First-principles data

We ran r2SCAN+D3 on hexagonal Ba$_3$C [P6$_3$/mcm] and found that its density is 3.76 g/cm³, its energy above competing phases is 333 meV/atom and its states at Fermi level is 0.54 per eV per atom.

When tetragonal KAu$_8$Ga$_{14}$ [I4/mmm] is calculated with r2SCAN+rVV10, the spin polarisation of the current, negative for the minority spin is 0.00 %, the root-mean-square Fermi velocity is 8.34 10⁵ m/s, the lowest plasma frequency of any direction is 3.50 eV, the resistivity times mean free path is 14.6 10⁻¹⁶ Ω m², the resistivity times mean free path, along the best axis is 11.3 10⁻¹⁶ Ω m² and the resistivity times mean free path, along the worst axis is 35.2 10⁻¹⁶ Ω m².

We ran DFT (LDA) on Ir2Si [Fm-3m] and found that its shear modulus is 77 GPa and its Young's modulus is 212 GPa.

We ran DFT (r2SCAN) on rhombohedral CaTi$_3$N$_4$ [R-3m] and found that its contrast of the reflectance between polarisations at 555 nm is 0 points.

We ran phonons alone in r2SCAN, at 300 K on tetragonal Sc$_2$RhIn [P4/mmm] (spin-orbit: if heavy) and found that its phonon-limited resistivity at 300 K in r2SCAN, with any correction for spin-orbit coupling is 37.01 μΩ cm and its mean free path of electrons at 300 K in r2SCAN, with any correction for spin-orbit coupling is 5.1 nm.

When monoclinic Cs$_4$AgNi$_2$AuO$_8$ [Cm] (element: Ni) is calculated with PBEsol+U+V, the mean U by linear response is 8.99 eV, the mean V to the ligands by linear response is 1.28 eV and the d share of the valence-band top by PBEsol+U+V is 11 %.

We ran Boltzmann equation in PET-MAD, on a structure that the potential relaxed and DFT didn't, with Li's mass set to 17 on LiCu2NbSe4 [P-42m] (temperature: 300, mass of: Li, mass: 17.0) and found that its share of the lattice thermal conductivity that is tunnelling between modes at 300 K by the Boltzmann equation in a learned potential, with one element's mass changed is 1.60 %, its share of the heat-carrying phonons' scattering that is by four-phonon collisions at 300 K by the Boltzmann equation in a learned potential, with one element's mass changed is 21.0 %, its free path beyond which half of the heat is carried at 300 K by the Boltzmann equation in a learned potential, with one element's mass changed is 60.3 nm, its lattice thermal conductivity along a at 300 K by the Boltzmann equation in a learned potential, with one element's mass changed is 5.52 W/(m K), its lattice thermal conductivity along b at 300 K by the Boltzmann equation in a learned potential, with one element's mass changed is 5.52 W/(m K) and its lattice thermal conductivity along c at 300 K by the Boltzmann equation in a learned potential, with one element's mass changed is 1.66 W/(m K).

We ran DFT (r2SCAN) on the (01-15) surface of Mn2Co4AlSi [R-3m] and found that its surface energy is 2.6 J/m2.

We ran DFT (r2SCAN) on orthorhombic ordered Sc$_{0.25}$Al$_{0.75}$N [Pmn2$_1$] (remark: without LO-TO splitting) and found that its highest zone-center phonon is 781 cm-1.

When K4In4Ge19 [P-43n] (temperature: 300) is calculated with DFT (r2SCAN), the lattice thermal conductivity in its best direction at 300 K by the Boltzmann equation in r2SCAN is 2.77 W/(m K), the mean lattice thermal conductivity with one isotope of each element at 300 K by the Boltzmann equation in r2SCAN is 2.81 W/(m K), the share of the heat-carrying phonons' scattering that is by four-phonon collisions in r2SCAN at 300 K is 12 %, the free path beyond which half of the heat is carried at 300 K by the Boltzmann equation in r2SCAN is 84.1 nm, the lattice thermal conductivity along a at 300 K by the Boltzmann equation in r2SCAN is 2.77 W/(m K) and the lattice thermal conductivity along b at 300 K by the Boltzmann equation in r2SCAN is 2.77 W/(m K).

We ran HSE06, on the structure from r2SCAN+U, of the electrons alone, at long wavelengths on trigonal ordered Ba$_{0.25}$Sr$_{0.75}$MnO$_3$ [P-3m1] and found that its birefringence is 0.286 and its refractive index is 2.314.

When monoclinic Cs$_3$CuO$_3$ [P2$_1$/c] is calculated with r2SCAN+U, the calculated band gap is 1.2 eV.

When trigonal Y$_2$Hg$_9$Ge$_4$F$_{24}$ [P-3] is calculated with r2SCAN+D4, the yellowness b* is -8, the least plasma energy over polarisations is 0.00 eV, the ratio of the second-greatest to the greatest of the three principal plasma energies is 1, the share of sunlight that a flat surface absorbs is 73 %, the plasmonic quality −ε1/ε2 at 633 nm is 0.00 and the reflectance at 633 nm is 22 %.

We ran r2SCAN, for the best-conducting or the mean polarisation on Hf2Zr3N4 [P-3m1] (remark: above a zero of ε1 at 3.23 eV that is too damped to count) and found that its energy of the lowest plasmon for the best-conducting or the mean polarisation is 16.28 eV.

When the (100) surface of CsNdCuTe3 [P21/m] is calculated with r2SCAN+rVV10, the work function is 5.4 eV.

We ran DFT (r2SCAN) on the (100) surface of HfNiGe [F-43m] (no spin) and found that its surface energy is 2.3 J/m2.